Calculated properties

crystal, space group, system, theory, remark, result
defect complex of N_O and H near the interface of amorphous SiO2 on amorphous InGaZnO4, -, "within non-crystalline InGaZnO4, 6.3 Å from interface no. 2", TASK, one site in one model; a metastable level in HSE06; the glass itself may hold the carrier; includes a wider rearrangement of the stack; the same calculation in HSE06 missed its lab check, +1/0 trap level above the valence band edge of amorphous InGaZnO4 0.63 eV
"calcium and tin co-doped zinc blende AlN, 16.7 at.% Ca and 16.7 at.% Sn on the cation sublattice", -, "fully relaxed, single Al32Ca8Sn8N48 SQS", LDA, not checked against measurements, lattice constant a 4.564 angstrom
monoclinic HfO2(-111) hydroxylated to 2.3 terminal OH/nm² and 2.3 bridging OH/nm², -, "reaction O-H* + GaCl3 → O-GaCl2* + HCl (first ligand exchange), periodic cell with a 1.31 nm² cross section", HSE06-D3(BJ)//r2SCAN+rVV10, r2SCAN+rVV10 missed its lab check on barriers; a higher saddle may lie on the way, forward barrier from the adsorbed state 1.35 eV; saddle-point energy relative to the reactant asymptote -1.47 eV; barrier for the reverse step from an intermediate 0.86 eV; overall energy barrier including desorption (largest rise from any state to a subsequent one) 1.41 eV
MgO, Fm-3m, "Cd on Mg's site, charge +1, spin 1/2, about D2h symmetry, nucleus: Cd with 6 O at 2.14 to 2.22 Å, part of the defect, 2.14 Å from the atom with the most spin", DD-PBE0 on HSE06 geometries, -, spin density integrated over the atom's Voronoi cell 0.124 electrons
cubic Sc2O3, Ia-3, "vacancy of O next to interstitial H, charge -1, C1 symmetry, local vibrational mode: the 2nd highest of 3", r²SCAN, -, KE(defect H)/KE(mode) 0.94; mode kinetic energy fraction on O at 2.34 Å from the defect's H 0.02; angle between ⟨111⟩ and the displacement of the defect H atom 9 deg
gaseous Mo((CH3)3CNH)((CH3)3CN)(N(CH3)2)2(SiH3), -, -, ωB97X-D3(BJ), -, electric dipole moment 2.54 D
GaN (gallium mononitride), -, "As–N complex (As_N–N_i), N↑ − N↓ equivalent to 0 μB at q = +3 and 1 μB at q = +2", HSE06, it has rearranged away from the named sites; one charge is never the lowest (negative U); such values missed their lab check, Franck–Condon relaxation energy in charge state +3 after a vertical transition from charge state +2 1.62 eV
amorphous indium gallium oxide with an atomic In:Ga ratio of 1:2, -, "O atom (bonded to 3 Ga; 2.91 Å from the defect) at an O vacancy (charge +2; the missing O was bonded to 3 Ga; nearest metals Ga at 1.9 Å, Ga at 2.2 Å, Ga at 2.6 Å, In at 2.8 Å and Ga at 3.1 Å)", r²SCAN, such values missed their lab check; a learned potential made the glass; includes a lasting rearrangement of the glass, oxygen-17 quadrupolar coupling C_Q 5.02 MHz; electric-field-gradient (EFG) asymmetry η 0.30
one Cs atom on free-standing monolayer 1T-PtSe2 with one Pt vacancy, -, -, RPBE on r2SCAN+rVV10 geometries, the same calculation in r2SCAN+rVV10 missed its lab check, relative energy of the permeation transition state (reference: isolated atom) 0.13 eV; energy change from an adatom on the pristine sheet to the transition state for crossing the sheet 1.68 eV
gaseous C2H3F, -, name: fluoroethylene, binary-encounter-Bethe (BEB) theory on G0W0 levels//ωB97X-D3(BJ), this method missed its lab check, maximum total electron ionization cross section σ_max 5.89 Å²
aqueous [Hf(C6H4O2)(OH)(H2O)4]⁺ ion, -, "pentagonal bipyramidal, singlet, ligand bound by 2 phenolic O; ligand, in any protonation state: catecholate", B3LYP-D4/C-PCM with no outer waters, -, Hf–O(phenolic) bond length 2.084 angstrom; Hf–OH bond length 1.992 angstrom; shortest hafnium–water bond length 2.274 angstrom; greatest hafnium–oxygen bond length to an aqua ligand 2.347 angstrom
short-circuited Pt(111)/wurtzite AlN(0001)/Pt(111) capacitor, -, "8 cation planes thick, fcc Pt strained to fit the film, abrupt single-domain model, with 1/3 N added for each outermost cation at its top interface, polarized toward the top interface", r2SCAN+rVV10, the same calculation in HSE06 missed its lab check; an electrode reconstructed, n-type Schottky barrier with polarisation pointing away from the interface 3.49 eV; n-type Schottky barrier with polarisation pointing towards the interface 3.01 eV; hole injection barrier at the electrode from which the polarization points away 1.43 eV; hole injection barrier at the electrode to which the polarization points 1.90 eV